DFT-r2SCAN gives Tl₂MoO₄ (thallium molybdenum oxide) [No. 5] a √⟨u²⟩ per Cartesian component for Tl at 298 K of 0.183 Å, a √⟨u²⟩ per Cartesian component for Mo at 298 K of 0.142 Å and a √⟨u²⟩ per Cartesian component for O at 298 K of 0.210 Å. DFT-r2SCAN predicts that AgBiIn₄S₈ (silver bismuth indium sulfide) [No. 160] has a √⟨u²⟩ per Cartesian component for Ag at 298 K of 0.143 Å, a √⟨u²⟩ per Cartesian component for Bi at 298 K of 0.114 Å, a √⟨u²⟩ per Cartesian component for In at 298 K of 0.115 Å and a √⟨u²⟩ per Cartesian component for S at 298 K of 0.107 Å. r²SCAN+rVV10 gives CrTeS [No. 156] a √⟨u²⟩ per Cartesian component for Cr at 298 K of 0.094 Å, a √⟨u²⟩ per Cartesian component for Te at 298 K of 0.101 Å and a √⟨u²⟩ per Cartesian component for S at 298 K of 0.096 Å. r²SCAN+rVV10 gives orthorhombic GeS₂ [No. 43] a √⟨u²⟩ per Cartesian component for Ge at 298 K of 0.119 Å and a √⟨u²⟩ per Cartesian component for S at 298 K of 0.152 Å. DFT-r2SCAN predicts that Ti6O11(OH)2 [C2/m] has a √⟨u²⟩ per Cartesian component for Ti at 298 K of 0.070 Å, a √⟨u²⟩ per Cartesian component for O at 298 K of 0.089 Å and a √⟨u²⟩ per Cartesian component for H at 298 K of 0.166 Å. r²SCAN+rVV10 gives Ag₂CdSiTe₂Se₂ [No. 5] a √⟨u²⟩ per Cartesian component for Ag at 298 K of 0.211 Å, a √⟨u²⟩ per Cartesian component for Cd at 298 K of 0.164 Å, a √⟨u²⟩ per Cartesian component for Si at 298 K of 0.113 Å, a √⟨u²⟩ per Cartesian component for Te at 298 K of 0.149 Å and a √⟨u²⟩ per Cartesian component for Se at 298 K of 0.142 Å. r²SCAN+rVV10 predicts that Cd₂ZnTe₃ (cadmium zinc telluride) [No. 9] has a √⟨u²⟩ per Cartesian component for Cd at 298 K of 0.148 Å, a √⟨u²⟩ per Cartesian component for Zn at 298 K of 0.136 Å and a √⟨u²⟩ per Cartesian component for Te at 298 K of 0.123 Å. DFT-r2SCAN gives GeO₂ [No. 40] a √⟨u²⟩ per Cartesian component for Ge at 298 K of 0.096 Å and a √⟨u²⟩ per Cartesian component for O at 298 K of 0.127 Å.